Q: What does MS0 give for N-site P (next to 3 Hf and 3 V) in Ga2HfN2V3 in P3m1 (1 out of 8)?
A: The substitution energy is 2.57 eV.

Task: estimate the HSE06 result for Si substituting for In (site 7 of 7) in In7P2As4Sb in Cm (1 in 21) (remark: doubtful: it includes the strain energy of another functional's geometry).
Answer: substitution energy 1.49 eV

Q: What does PBEsol give for S substituting for O in Ca6Ge2O in P21/c (1 in 4)?
A: The substitution energy is 2.44 eV.

Task: estimate the r2SCAN result for Au-site In in AuNi4S8 in F-43m (1 out of 4).
Answer: substitution energy -0.78 eV

Q: What does vdW-DF3-opt1 give for Ga-site Ge (12-fold site) in CoGa5Sr in P4/mmm (1 out of 20) (remark: doubtful: it includes the strain energy of another functional's geometry)?
A: The substitution energy is -0.07 eV.

Q: What does r2SCAN give for Cd substituting for Al in Nb4AlC2 in Cmcm (1 in 4)?
A: The substitution energy is 1.58 eV.

Task: estimate the AM05 result for Ti-site Ta in Pt2Si4TiW in P4/mmm (1 out of 4) (remark: doubtful: it includes the strain energy of another functional's geometry).
Answer: substitution energy 0.76 eV

Task: estimate the r2SCAN result for Sb-site Pb in Na2SbScTe4 in P2/m (1 out of 4).
Answer: substitution energy -0.23 eV

Task: estimate the PBEsol+D3(BJ) result for Te-site P (site 4 of 4) in Ga8S3SeTe4 in Pm (1 out of 8) (remark: doubtful: it includes the strain energy of another functional's geometry).
Answer: substitution energy 0.84 eV

Q: What does PBEsol give for Al-site Si in Ag2AlSe4Te in P1 (1 out of 4)?
A: The substitution energy is 0.54 eV.

Q: What does HSE06 give for Mo-site Pt in CGaMo2 MAX phase in P63/mmc (1 out of 16)?
A: The substitution energy is 0.67 eV.

Task: estimate the HSE06 result for Ga-site Hg in Cu2Ga2S3Te in C2 (1 out of 8) (remark: doubtful: it includes the strain energy of another functional's geometry).
Answer: substitution energy 2.04 eV